Simulation summary

hybrid DFT (HSE06) gives the (001) LiInSi2O6 clinopyroxene surface (5.1 Å thick layer) a calculated minimum direct band gap of 2.928 eV.
HSE06+D3 gives a sheet of YSI (Pmmn) (1 layer) a calculated minimum direct band gap of 3.817 eV and a reciprocal of the direction-averaged inverse hole effective mass of 0.451 m_0.
DFT (PBEsol) gives the (11-20) surface of CsPbBiCl6 (P312) (14.6 Å film) a calculated minimum direct band gap of 3.324 eV.
HISS gives the (010) orthorhombic ordered Sc0.5In0.5N surface (Pmc21, #26) (12.2 Å thick layer) a calculated minimum direct band gap of 3.255 eV.